DFT results

crystal & space group & system & functional & remark & result \\
\hline
single carbon atom on the (100) face of iridium & - & - & r2SCAN+rVV10 & this method missed its lab check on barriers & hopping diffusion barrier E$_{hop}$ along the lowest-barrier direction 1.051 eV \\
a-SiO$_2$ surface at a coverage of 4.1 F nm⁻² & - & etch step (*O)SiF3 + HCl(g) → *OH + SiClF3(g) (HCl breaking the last Si-O back bond; once the site has reacted with 2 HF), at the Si that starts bonded to F at 1.56, F at 1.57, F at 1.57 and O at 1.60 Å, whose 1.60 Å bond breaks, 1.45 nm² cell & r2SCAN+rVV10 & one patch of a glass that a learned potential made; one site of one small amorphous model; the surface is metastable, as it has a lower form & ZPE(TS) − ZPE(adsorbed reactant) -0.06 eV; vibrational zero-point correction to the saddle-point energy relative to the infinitely separated reactants 0.00 eV; ZPE(adsorbed reactant state) − ZPE(separated reactants) 0.06 eV; ZPE correction to the reaction energy (separated reactants → separated products) 0.10 eV \\
amorphous InGaZnO$_4$ surface at a coverage of 6.9 OH per nm² & - & Si atom (in C8H23N2Si; bonded to 2 H and 2 N, and to O of the surface) of reacted SiH2(NEt2)2 (turned into C8H23N2Si (with H from the slab, on Ga and O)), coverage 0.43 per nm² & r2SCAN on r2SCAN+rVV10 geometries & one small patch, and a learned potential made the glass; the surface is metastable, as it has a lower form; other products may be lower & ground-state Bader charge of Si 2.88 e; final-state Bader charge of Si, including the core-hole charge 2.40 e; ΔN$_{Bader}$ of the adsorbate (core-hole state minus ground state, overestimates charge transfer) 0.30 \\
Al$_3$Sc & Pm$\bar{3}$m & Ti randomly substituted for Sc, 2.9 per 100 lattice sites, or 12% of the Sc sites, atoms at rest, averaged over directions & LDA + Kubo-Greenwood on PBEsol geometries & over 15% unsure, as the sampled cells differ; the extrapolation to zero broadening is over 20% unsure & ρ$_{res}$ 6.5 micro-ohm cm; residual resistivity per unit defect concentration 2.3 μΩ cm per % of sites \\
Bi & R$\bar{3}$m & (10$\bar{1}$1)-oriented surface, A7 structure, 18.7 Å slab, with a stepped cut in a cell of 9.06 × 9.80 Å at 62°, on one of the slab's two faces, for the Bi atom 0.99 Å below the outermost atom & DFT (r2SCAN) & may depend on the slab's thickness & QTAIM atomic charge -0.02 e; minimum Bi-Bi distance 3.056 angstrom \\
(0001) LaF$_3$ surface & - & ligand transfer F* + TiBr4 → Br* + TiFBr3, which hands Br to a top La atom (originally bonded to 9 F), 1.33 nm² cell & r2SCAN+rVV10 & other bonds change too & ZPE correction to the reaction energy (separated reactants → separated products) 0.01 eV \\
gallium zinc oxide (amorphous, 1 Ga per 2 Zn) & - & O atom (neighbours Ga at 1.91 Å (which has 4 O), Zn at 1.97 Å (4 O), Zn at 2.09 Å (4 O), Zn at 2.21 Å (4 O)), defect-free, quenched sample 5, 1 eV broadening, energy scale calibrated to ZnO's measured peak & r2SCAN with a full core hole & such values missed their lab check; a learned potential made the glass & O K-edge onset energy (σ = 0.25 Mb) 532.33 eV; O K-edge absorption centroid position in the 528–548 eV window 538.27 eV; energy position of peak 1 of 3 in the O K-edge X-ray absorption near-edge structure 534.6 eV; energy of the 2nd of 3 peaks in the O K-edge XANES 537.3 eV; O K-edge XAS peak energy E$_{peak}$ (3rd of 3) 541.8 eV \\
α-quartz GeO2 & P3121 & Al on Ge's site next to Al on Ge's site, charge -1, spin 1/2, about C1 symmetry, nucleus: Ge with 4 O at 1.70 to 1.75 Å, 3.66 Å from the atom with the most spin & DD-PBE0 on HSE06 geometries & the isotropic part lacks core polarization & ⁷³Ge isotropic HF parameter a 0.79 MHz; b(⁷³Ge) (hyperfine tensor with A∥ = a + 2b) -0.07 MHz \\
N$_2$H$_4$* → NH$_2$NH* + H* on Ru(0001) precovered with 2.0 tmm nm⁻² & - & 1.02 nm² cell, tmm: trimethylenemethane & harmonic transition-state theory on r2SCAN+rVV10//rev-vdW-DF2 & the same calculation in rev-vdW-DF2 missed its lab check on clean surfaces' barriers & log10 of the forward rate constant in s⁻¹ at 200 °C 7.6; log10 of the forward rate constant in s⁻¹ at 300 °C 8.5; log10 of the forward rate constant in s⁻¹ at 400 °C 9.3; common logarithm of the rate constant of the back reaction in s⁻¹ per site, at 300 °C and unit coverages -1.0 \\
bare C-type (bixbyite) Y$_2$O$_3$(111) & - & etch step *Y + *OH + HF(g) → *Y-F + H2O(g) (HF turning OH into H2O; once the site has reacted with 1 HF), 1.94 nm² cell & r2SCAN+rVV10 & so low a frequency is only rough & lower bound on the magnitude of the TS imaginary frequency 96 cm^-1 \\
anatase TiO2 with 1 Sc for Ti and 1 interstitial Li in 16 formula units & - & lowest arrangement found, stress-free, space group Pmm2, the ideal anatase cell's axes a ≤ b, single domain at 0 K and fixed strain & DFT (LDA) & the same calculation in r2SCAN+rVV10 missed its lab check; the cell is polar, so this may be a frozen ferroelectric's response & mean static dielectric constant ε$_0$ 51.1; static dielectric constant along a 64.7; static permittivity ε$_b$ 62.8; static dielectric constant along c 25.9 \\
gas-phase protolysis Ru(Me-amd)2(CO)2 + N2H4 → Ru(Me-amd)(NH2NH)(CO)2 + HMe-amd & - & HMe-amd: N,N'-dimethylacetamidine, Me-amd: N,N'-dimethylacetamidinate & transition-state theory with Eckart tunneling on ωB97M-V//ωB97X-D3(BJ) & this method missed its lab check on rates; overstated, as the saddle lies below the reactants & log10 k at 100 °C (high-pressure limit, k in cm³ molecule⁻¹ s⁻¹) -16.5; log10 k at 200 °C (high-pressure limit, k in cm³ molecule⁻¹ s⁻¹) -14.7; log10 k at 300 °C (high-pressure limit, k in cm³ molecule⁻¹ s⁻¹) -14.1; log10 k at 400 °C (high-pressure limit, k in cm³ molecule⁻¹ s⁻¹) -14.1 \\